Simulation summary

When an ordered monolayer of the phosphonic acid C6H7O3P (R-PO(OH)2 → RPO3H* + H*, R = phenyl, H* on a surface anion) on bare α-Al2O3(0001) (5.11 molecules per nm², 2 per cell) is calculated with rev-vdW-DF2 (remark: this kind of calculation missed its lab check; protons moved, so the layer isn't quite the equation's product; includes a rearrangement of the surface), the monolayer thickness (from the uncoated surface's top atom to the molecules', not counting H) is 7.1 Å.

We ran rev-vdW-DF2 on an ordered monolayer of the carboxylic acid C3H6O2 (R-COOH → RCOO* + ½ H2, R = ethyl) on clean Ru(0001) single-crystal surface (3.97 molecules per nm², 1 per cell) (remark: this kind of calculation missed its lab check) and found that its monolayer thickness (from the uncoated surface's top atom to the molecules', not counting H) is 4.4 Å.

We ran rev-vdW-DF2 on an ordered monolayer of the thiol C11H24OS (R-SH → RS* + ½ H2, R = 11-hydroxyundecyl) on clean W(110) single-crystal surface (4.72 molecules per nm², 1 per cell) (remark: this kind of calculation missed its lab check) and found that its monolayer thickness (from the uncoated surface's top atom to the molecules', not counting H) is 14.4 Å.

When an ordered monolayer of the phosphonic acid C8H19O3P (R-PO(OH)2 → RPO3H* + ½ H2, R = octyl) on clean Mo(110) single-crystal surface (4.09 molecules per nm², 2 per cell) is calculated with rev-vdW-DF2 (remark: this kind of calculation missed its lab check), the monolayer thickness (from the uncoated surface's top atom to the molecules', not counting H) is 10.7 Å.

We ran rev-vdW-DF2 on an ordered monolayer of the thiol C2H6S (R-SH → RS* + H*, R = ethyl, H* on a surface anion) on pristine m-HfO2(-111) (2.29 molecules per nm², 1 per cell) (remark: this kind of calculation missed its lab check) and found that its monolayer thickness (from the uncoated surface's top atom to the molecules', not counting H) is 2.1 Å.

We ran rev-vdW-DF2 on an ordered monolayer of the phosphonic acid C11H25O4P (R-PO(OH)2 → RPO3H* + H*, R = 11-hydroxyundecyl, H* on a surface anion) on anatase-type TiO2 with a clean exposed (101) plane (3.45 molecules per nm², 2 per cell) (remark: this kind of calculation missed its lab check) and found that its monolayer thickness (from the uncoated surface's top atom to the molecules', not counting H) is 11.6 Å.

When an ordered monolayer of the alkyne C10H18 (R-C≡CH → RCC* + ½ H2, R = octyl) on clean Au(111) single-crystal surface (5.49 molecules per nm², 2 per cell) is calculated with rev-vdW-DF2 (remark: this kind of calculation missed its lab check; without the herringbone reconstruction), the monolayer thickness (from the uncoated surface's top atom to the molecules', not counting H) is 12.1 Å.

We ran rev-vdW-DF2 on an ordered monolayer of the alcohol C12H26O (R-OH → RO* + ½ H2, R = dodecyl) on clean Cu(111) single-crystal surface (4.55 molecules per nm², 1 per cell) (remark: this kind of calculation missed its lab check) and found that its monolayer thickness (from the uncoated surface's top atom to the molecules', not counting H) is 13.6 Å.

We ran rev-vdW-DF2 on an ordered monolayer of the sulfonic acid C18H38O3S (R-SO3H → RSO3* + H*, R = octadecyl, H* on a surface anion) on pristine m-WO3(001) (1.84 molecules per nm², 1 per cell) (remark: this kind of calculation missed its lab check; protons moved, so the layer isn't quite the equation's product) and found that its monolayer thickness (from the uncoated surface's top atom to the molecules', not counting H) is 9.0 Å.

When an ordered monolayer of the thiol C12H10S (R-SH → RS* + H*, R = biphenyl-4-yl, H* on a surface anion) on unfunctionalized Cu2O(111) (3.23 molecules per nm², 1 per cell) is calculated with rev-vdW-DF2 (remark: this kind of calculation missed its lab check; a non-stoichiometric surface may be more stable; includes a rearrangement of the surface), the monolayer thickness (from the uncoated surface's top atom to the molecules', not counting H) is 7.1 Å.

When an ordered monolayer of the phosphonic acid C11H25O3P (R-PO(OH)2 → RPO3H* + ½ H2, R = undecyl) on unfunctionalized TiN(100) (3.74 molecules per nm², 1 per cell) is calculated with rev-vdW-DF2 (remark: this kind of calculation missed its lab check), the monolayer thickness (from the uncoated surface's top atom to the molecules', not counting H) is 12.5 Å.

When an ordered monolayer of the alkyne C6H10 (R-C≡CH → RCC* + ½ H2, R = butyl) on clean Co(0001) single-crystal surface (3.81 molecules per nm², 1 per cell) is calculated with rev-vdW-DF2 (remark: this kind of calculation missed its lab check), the monolayer thickness (from the uncoated surface's top atom to the molecules', not counting H) is 5.1 Å.

We ran rev-vdW-DF2 on an ordered monolayer of the thiol C11H24S (R-SH → RS* + ½ H2, R = undecyl) on clean Ag(111) single-crystal surface (3.97 molecules per nm², 2 per cell) (remark: this kind of calculation missed its lab check; without the metal adatoms that real thiolates bind) and found that its monolayer thickness (from the uncoated surface's top atom to the molecules', not counting H) is 11.7 Å.

We ran rev-vdW-DF2 on an ordered monolayer of the alkene C8H3F5 (Si-H* + R-CH=CH2 → Si-CH2CH2R*, R = pentafluorophenyl) on hydrogen-terminated silicon (100) 2×1 surface with one hydrogen atom on every dimer atom (3.38 molecules per nm², 2 per cell) (remark: this kind of calculation missed its lab check) and found that its monolayer thickness (from the uncoated surface's top atom to the molecules', not counting H) is 7.9 Å.

We ran rev-vdW-DF2 on an ordered monolayer of the phosphonic acid C6H7O3P (R-PO(OH)2 → RPO3H* + ½ H2, R = phenyl) on clean Ta(110) single-crystal surface (5.21 molecules per nm², 2 per cell) (remark: this kind of calculation missed its lab check; a proton has passed between the heads, so the equation gives their average form) and found that its monolayer thickness (from the uncoated surface's top atom to the molecules', not counting H) is 7.4 Å.

When an ordered monolayer of the silanetriol C11H26O3Si (O-H* + R-Si(OH)3 → O-Si(OH)2R* + H2O, R = undecyl) on β-Si3N4(0001) terminated with 6.0 OH nm⁻² and 6.0 NH nm⁻² (4 molecules per nm², 2 per cell) is calculated with rev-vdW-DF2 (remark: this kind of calculation missed its lab check; the silanes aren't cross-linked), the monolayer thickness (from the uncoated surface's top atom to the molecules', not counting H) is 15.6 Å.